{"formula": "Mg-Zn-Al compound MgZn2Al2", "sg": "I4/mmm", "case": "(100) facet, thickness t = 5.8 Å", "xc": "PBEsol", "electron work function [eV]": 4.17}
{"formula": "Ti-Zn-Bi compound Ti6ZnBi", "sg": "P-6m2", "xc": "HISS", "D(E) averaged from about 0.4 eV below to about 0.4 eV above E_F [states/eV per atom]": 0.638}
{"formula": "cubic TiSrO3", "sg": "Pm-3m", "case": "Zr at the Sr position, sublattice concentration 1/8", "xc": "r2SCAN", "remark": "doubtful: the moment doesn't fit the electron count, so bands are partly filled on this k-mesh", "cell spin magnetic moment [Bohr magnetons]": 0.667, "largest atomic spin magnetic moment [Bohr magnetons]": 0.390}
{"formula": "Zr2AuAl2", "sg": "P4/mbm", "xc": "WC", "remark": "doubtful: it includes the strain energy of another functional's geometry", "E_f [eV/atom]": -0.60}
{"formula": "Pb2CdSnS4 (lead cadmium tin sulfide)", "sg": "Pmm2", "xc": "revPBE0", "calculated maximum bandgap in the neighbourhood of the Fermi energy [eV]": 0.774, "calculated electronic gap between occupied and empty levels [eV]": 0.774}
{"formula": "CrN2 (chromium nitride)", "sg": "P-6m2", "xc": "r2SCAN+rVV10", "calculated band-gap energy [eV]": 0.57}
{"formula": "wurtzite MgS", "sg": "P63mc", "case": "(11-20) surface, 18.1 Å film", "xc": "HSE06", "calculated band-gap energy [eV]": 4.53}
{"formula": "Hf4ZnInN2 (hafnium zinc indium nitride)", "sg": "P-6m2", "case": "neutral vacant Hf site (site 2 of 2), 32-atom supercell, elemental reference states", "xc": "LDA", "remark": "doubtful: it includes the strain energy of another functional's geometry", "formation energy [eV]": 4.07}
{"formula": "Zn4Lu3YP4O4", "sg": "Pm", "xc": "r2SCAN", "electron band mass [m₀]": 0.37}
{"formula": "Fe-Ga compound Fe3Ga2", "sg": "R-3m", "case": "(10-11) facet, thickness t = 8.3 Å", "xc": "r2SCAN", "specific surface energy [J/m2]": 1.62}
{"formula": "Y-Ru-Ir compound Y4RuIr2", "sg": "R-3m", "case": "neutral interstitial Ir, 28 atoms per supercell", "xc": "vdW-DF", "D(E) averaged from about 0.4 eV below to about 0.4 eV above E_F [states/eV per atom]": 0.485}
{"formula": "Ca3SnSe4", "sg": "P4/mmm", "xc": "r2SCAN+SOC", "E_f [eV/atom]": -1.83}